Calculated properties

Formula	Space group	Case	Theory	Result
Mg14CuCoO16	P4/mmm	-	PBEsol	atomic volume 9.3 Å³/atom
WMo3S8	P-6m2	-1% biaxial strain in the (0001) plane	r2SCAN+rVV10	calculated E_g (direct) 1.828 eV
AlZrTaC3	C2/c	-	SevenNet-0 (machine-learned potential)	Voigt–Reuss–Hill shear modulus 137.3 GPa; Young's modulus (Voigt–Reuss–Hill average) 343.4 GPa; highest Γ-point phonon frequency of the simulation cell 748.0 cm^-1; energy relative to the Imm2 ordering -7.580 meV atom⁻¹
Mg2STe	P3m1	-	GW (G₀W₀@PBE)	calculated E_g (direct) 2.898 eV
ZrBr3	P63/mcm	+2.4% biaxial strain in the (11-20) plane	PBE+D3(BJ)	atomic volume 31.3 Å³/atom
ZrSeTe	-	nanosheet, on the lattice of MoSeTe	r2SCAN	density of states N(E) averaged over approximately E_F ± 0.2 eV 0.839 states/eV per atom
Fe6NiO8	P-1	-	r2SCAN	largest atomic spin magnetic moment 3.880 μB
HfSn2N4	Pm	-	PBEsol	ρ 6.950 g/cm³; avg. NN distance r_NN 2.039 Å; length of lattice vector a 8.392 Å; cell parameter along the b axis 3.469 Å; unit-cell parameter c 8.692 Å; β (conventional cell) 117.0 °